Calculated properties

Task: estimate the r2SCAN+U result for PuTiO5 in C2/m.
Answer: mean Bader basin volume (Pu) 14.3 Å³, mean Bader basin volume (Ti) 6.9 Å³ and mean Bader basin volume (O) 13.8 Å³

Q: What does r2SCAN meta-GGA give for Gd2PdSi3 in P6/mmm?
A: The mean Bader basin volume (Gd) is 17.7 Å³, the mean Bader basin volume (Pd) is 23.1 Å³ and the mean Bader basin volume (Si) is 20.2 Å³.

Q: What does r2SCAN meta-GGA give for Pd2Ag5 in C2/c?
A: The mean Bader basin volume (Pd) is 17.0 Å³ and the mean Bader basin volume (Ag) is 16.3 Å³.

Task: estimate the r2SCAN+rVV10 result for Mg3Sb2 in Fdd2.
Answer: mean Bader basin volume (Mg) 8.5 Å³ and mean Bader basin volume (Sb) 58.6 Å³

Q: What does r2SCAN meta-GGA give for LaCo2Cu in R-3m?
A: The mean Bader basin volume (La) is 24.4 Å³, the mean Bader basin volume (Co) is 16.0 Å³ and the mean Bader basin volume (Cu) is 16.8 Å³.

Q: What does r2SCAN+rVV10 give for Ba3InP3 in Pnma?
A: The mean Bader basin volume (Ba) is 28.7 Å³, the mean Bader basin volume (In) is 22.0 Å³ and the mean Bader basin volume (P) is 36.8 Å³.

Task: estimate the r2SCAN meta-GGA result for La6Pd2Ga in Immm.
Answer: mean Bader basin volume (La) 29.8 Å³, mean Bader basin volume (Pd) 29.2 Å³ and mean Bader basin volume (Ga) 36.2 Å³

Q: What does r2SCAN meta-GGA give for La2MnZnC in P4/mmm?
A: The mean Bader basin volume (La) is 24.0 Å³, the mean Bader basin volume (Mn) is 19.2 Å³, the mean Bader basin volume (Zn) is 29.2 Å³ and the mean Bader basin volume (C) is 15.4 Å³.

Q: What does r2SCAN meta-GGA give for Y8PtGa2 in C2/m?
A: The mean Bader basin volume (Y) is 22.6 Å³, the mean Bader basin volume (Pt) is 41.9 Å³ and the mean Bader basin volume (Ga) is 37.8 Å³.

Q: What does r2SCAN meta-GGA give for Cu13Si2 in P-1?
A: The mean Bader basin volume (Cu) is 11.3 Å³ and the mean Bader basin volume (Si) is 13.0 Å³.

Task: estimate the r2SCAN meta-GGA result for Mg3MnS4 in P-43m.
Answer: mean Bader basin volume (Mg) 6.3 Å³, mean Bader basin volume (Mn) 14.4 Å³ and mean Bader basin volume (S) 36.6 Å³

Task: estimate the r2SCAN+rVV10 result for Fr2LiAlBi2 in Ibam.
Answer: mean Bader basin volume (Fr) 46.2 Å³, mean Bader basin volume (Li) 4.6 Å³, mean Bader basin volume (Al) 13.9 Å³ and mean Bader basin volume (Bi) 56.1 Å³

Task: estimate the r2SCAN meta-GGA result for RuRh2Pt6 in C2/m.
Answer: mean Bader basin volume (Ru) 13.1 Å³, mean Bader basin volume (Rh) 13.6 Å³ and mean Bader basin volume (Pt) 15.5 Å³

Task: estimate the r2SCAN meta-GGA result for Sc2Co5GaSi2 in P4/mbm.
Answer: mean Bader basin volume (Sc) 10.2 Å³, mean Bader basin volume (Co) 14.5 Å³, mean Bader basin volume (Ga) 14.5 Å³ and mean Bader basin volume (Si) 12.1 Å³

Task: estimate the r2SCAN meta-GGA result for Ba7In2Se6F8 in C2/m.
Answer: mean Bader basin volume (Ba) 25.3 Å³, mean Bader basin volume (In) 20.2 Å³, mean Bader basin volume (Se) 36.7 Å³ and mean Bader basin volume (F) 15.0 Å³

Q: What does r2SCAN+rVV10 give for Ag2HgSnSe3S in Cm?
A: The mean Bader basin volume (Ag) is 23.1 Å³, the mean Bader basin volume (Hg) is 26.5 Å³, the mean Bader basin volume (Sn) is 21.1 Å³, the mean Bader basin volume (Se) is 30.8 Å³ and the mean Bader basin volume (S) is 26.8 Å³.

Task: estimate the r2SCAN meta-GGA result for YPt6Ga4 in P-6m2.
Answer: mean Bader basin volume (Y) 15.1 Å³, mean Bader basin volume (Pt) 19.9 Å³ and mean Bader basin volume (Ga) 11.3 Å³

Q: What does r2SCAN meta-GGA give for LiGdCl4 in I41/a?
A: The mean Bader basin volume (Li) is 3.7 Å³, the mean Bader basin volume (Gd) is 16.0 Å³ and the mean Bader basin volume (Cl) is 29.5 Å³.

Q: What does r2SCAN meta-GGA give for Tl2HfF6 in P-3m1?
A: The mean Bader basin volume (Tl) is 27.6 Å³, the mean Bader basin volume (Hf) is 9.7 Å³ and the mean Bader basin volume (F) is 15.0 Å³.

Q: What does r2SCAN meta-GGA give for NiZnSb2 in P-3m1?
A: The mean Bader basin volume (Ni) is 13.5 Å³, the mean Bader basin volume (Zn) is 14.5 Å³ and the mean Bader basin volume (Sb) is 25.3 Å³.

Task: estimate the r2SCAN meta-GGA result for EuNi2Cu3 in P6/mmm.
Answer: mean Bader basin volume (Eu) 17.7 Å³, mean Bader basin volume (Ni) 13.3 Å³ and mean Bader basin volume (Cu) 13.9 Å³

Task: estimate the r2SCAN meta-GGA result for Ca3Au4Sn2 in C2/m.
Answer: mean Bader basin volume (Ca) 14.1 Å³, mean Bader basin volume (Au) 29.5 Å³ and mean Bader basin volume (Sn) 26.2 Å³

Task: estimate the r2SCAN+rVV10 result for Ce3Au3Sb4 in I-43d.
Answer: mean Bader basin volume (Ce) 21.3 Å³, mean Bader basin volume (Au) 24.5 Å³ and mean Bader basin volume (Sb) 29.7 Å³

Q: What does r2SCAN meta-GGA give for Nb4Cr2Si5 in Ibam?
A: The mean Bader basin volume (Nb) is 14.3 Å³, the mean Bader basin volume (Cr) is 11.0 Å³ and the mean Bader basin volume (Si) is 16.1 Å³.

Q: What does r2SCAN meta-GGA give for YNiCu2Ga in Imm2?
A: The mean Bader basin volume (Y) is 15.3 Å³, the mean Bader basin volume (Ni) is 16.4 Å³, the mean Bader basin volume (Cu) is 15.7 Å³ and the mean Bader basin volume (Ga) is 16.1 Å³.

Q: What does r2SCAN meta-GGA give for BaPd2Ga in P63/mmc?
A: The mean Bader basin volume (Ba) is 28.6 Å³, the mean Bader basin volume (Pd) is 23.4 Å³ and the mean Bader basin volume (Ga) is 19.2 Å³.

Task: estimate the r2SCAN meta-GGA result for Zr2Be2Al in P4/mbm.
Answer: mean Bader basin volume (Zr) 16.1 Å³, mean Bader basin volume (Be) 12.0 Å³ and mean Bader basin volume (Al) 20.8 Å³

Task: estimate the r2SCAN meta-GGA result for Mg3Ag13 in P4mm.
Answer: mean Bader basin volume (Mg) 6.2 Å³ and mean Bader basin volume (Ag) 20.0 Å³

Q: What does r2SCAN+U give for Ag5Cr2Cl12 in C2/m?
A: The mean Bader basin volume (Ag) is 19.4 Å³, the mean Bader basin volume (Cr) is 9.4 Å³ and the mean Bader basin volume (Cl) is 27.0 Å³.

Task: estimate the r2SCAN+rVV10 result for BaLaAs2S6 in P21/c.
Answer: mean Bader basin volume (Ba) 25.6 Å³, mean Bader basin volume (La) 20.2 Å³, mean Bader basin volume (As) 19.4 Å³ and mean Bader basin volume (S) 26.9 Å³

Q: What does r2SCAN meta-GGA give for Sr2MnZn3Ge4 in P-4m2?
A: The mean Bader basin volume (Sr) is 18.9 Å³, the mean Bader basin volume (Mn) is 15.8 Å³, the mean Bader basin volume (Zn) is 16.8 Å³ and the mean Bader basin volume (Ge) is 24.9 Å³.

Q: What does r2SCAN meta-GGA give for ZrMo in P4/nmm?
A: The mean Bader basin volume (Zr) is 18.2 Å³ and the mean Bader basin volume (Mo) is 19.6 Å³.